formula  space group  case  method  mean screening shift of Se 3d5/2 [eV]
GaAl$_{2}$Se$_{3}$Br$_{2}$  P$\bar{3}$m1  element: Se  r²SCAN  1.00